Simulation summary

When N3NiSi2 (Cmc21, #36) is calculated with r2SCAN, the density is 4.44 g/cc, the decomposition energy ΔEd (compound minus competing phases) is 183 meV/atom and the cohesive energy (E_coh) is 5.54 eV atom⁻¹.
When Cu3O4 (P21/c, #14) is calculated with r2SCAN+U, the density is 5.92 g/cc and the decomposition energy ΔEd (compound minus competing phases) is 72 meV/atom.
When Mg2GeO4 (magnesium orthogermanate) (Imma, #74) is calculated with r2SCAN, the density is 4.30 g/cc, the decomposition energy ΔEd (compound minus competing phases) is 8 meV/atom and the cohesive energy (E_coh) is 5.21 eV atom⁻¹. Measurements on Mg2GeO4 (olivine, Pnma) find a density of 4.029 g/cm³ (single crystal, 298 K).
We ran r2SCAN on AgCo2Zr (P3, #143) and found that its density is 8.88 g/cc, its decomposition energy ΔEd (compound minus competing phases) is 43 meV/atom, its cohesive energy (E_coh) is 4.65 eV atom⁻¹ and its density of states at the Fermi level is 0.56 per eV per atom.
We ran r2SCAN on CVZn (C2/m, #12) and found that its density is 6.55 g/cc, its decomposition energy ΔEd (compound minus competing phases) is 74 meV/atom, its cohesive energy (E_coh) is 4.92 eV atom⁻¹ and its density of states at the Fermi level is 0.41 per eV per atom.
We ran r2SCAN+rVV10 on TiTa3S6 (P6322) and found that its density is 7.30 g/cc, its decomposition energy ΔEd (compound minus competing phases) is -35 meV/atom, its cohesive energy (E_coh) is 6.27 eV atom⁻¹ and its density of states at the Fermi level is 0.08 per eV per atom.
We ran r2SCAN+U on Cu7O6Zn (C2/m, #12) and found that its density is 5.95 g/cc.
We ran r2SCAN on Co2N5TaZr2 (P1, #1) and found that its density is 7.85 g/cc, its decomposition energy ΔEd (compound minus competing phases) is 142 meV/atom, its cohesive energy (E_coh) is 6.32 eV atom⁻¹ and its density of states at the Fermi level is 0.15 per eV per atom.
When AlCu3Fe8O16 (P-4m2, #115) is calculated with r2SCAN+U, the density is 5.12 g/cc and the decomposition energy ΔEd (compound minus competing phases) is 95 meV/atom.
When ScGa3O6 (P21/m) is calculated with r2SCAN, the density is 5.22 g/cc, the decomposition energy ΔEd (compound minus competing phases) is 5 meV/atom and the cohesive energy (E_coh) is 5.48 eV atom⁻¹.
We ran r2SCAN on Cu2Li2O3 (P2/m, #10) and found that its density is 4.62 g/cc, its decomposition energy ΔEd (compound minus competing phases) is 43 meV/atom and its cohesive energy (E_coh) is 4.07 eV atom⁻¹.
When Al4Ge3Se4Si (Pm, #6) is calculated with r2SCAN+rVV10, the density is 3.87 g/cc, the decomposition energy ΔEd (compound minus competing phases) is 12 meV/atom and the cohesive energy (E_coh) is 4.14 eV atom⁻¹.
We ran r2SCAN on AuBO2 (P1, #1) and found that its density is 9.36 g/cc, its decomposition energy ΔEd (compound minus competing phases) is 53 meV/atom, its cohesive energy (E_coh) is 5.39 eV atom⁻¹ and its density of states at the Fermi level is 0.12 per eV per atom.
When Mg3RuO5 (C2/m) is calculated with r2SCAN, the density is 4.59 g/cc, the decomposition energy ΔEd (compound minus competing phases) is 99 meV/atom and the cohesive energy (E_coh) is 5.13 eV atom⁻¹.
We ran r2SCAN on LaPd6Si3 (P21/m, #11) and found that its density is 8.76 g/cc, its decomposition energy ΔEd (compound minus competing phases) is 28 meV/atom, its cohesive energy (E_coh) is 5.04 eV atom⁻¹ and its density of states at the Fermi level is 0.42 per eV per atom.
When AlInN4Sn3 (Pm, #6) is calculated with r2SCAN+rVV10, the density is 5.49 g/cc, the decomposition energy ΔEd (compound minus competing phases) is 73 meV/atom, the cohesive energy (E_coh) is 4.34 eV atom⁻¹ and the density of states at the Fermi level is 0.14 per eV per atom.